B1WC gives CuAu-ordered GaAlAs2 (P-4m2, No. 115) (remark: doubtful: it includes the strain energy of another functional's geometry) a relative energy vs. the R3m polymorph of 2.01 meV per atom.
RPA@r²SCAN gives r-BS (R-3m) a relative energy vs. the R3m polymorph of -7.05 meV per atom.
SevenNet-0 (machine-learned potential) gives post-aragonite SrCO3 (Pmmn) a relative energy vs. the R3m polymorph of 75.49 meV per atom.
DFT-PBEsol gives wurtzite MgTe (P63mc, No. 186) a relative energy vs. the R3m polymorph of -0.84 meV per atom.
rVV10 gives rock-salt InSe (remark: doubtful) a relative energy vs. the R3m polymorph of 25.17 meV per atom.
DFT-r2SCAN gives MgZnS2 (I-42d) a relative energy vs. the R3m polymorph of -6.92 meV per atom.
LAK gives B1 GeC (remark: doubtful: it includes the strain energy of another functional's geometry) a relative energy vs. the R3m polymorph of 1027 meV per atom.
WC gives GaAlN2 (P3m1, No. 156) (remark: doubtful: it includes the strain energy of another functional's geometry) a relative energy vs. the R3m polymorph of -9.82 meV per atom.